DFT results

PBEsol on HSE06 geometries gives the C–Hf complex (C_Si–Hf_Si) in β-Si₃N₄ (charge -1, spin 1/2, about Cs symmetry, nucleus: N with 3 Si at 1.73 to 1.75 Å, 3.84 Å from the atom with the most spin, mean of 2 alike) a ¹⁴N Fermi contact hyperfine constant of 8.12 MHz, a ¹⁴N anisotropic hyperfine constant b (A∥ = a + 2b) of 0.43 MHz, a ¹⁴N nuclear quadrupole coupling constant of -2.19 MHz and a Voronoi atomic spin population ρ of 0.012 electrons.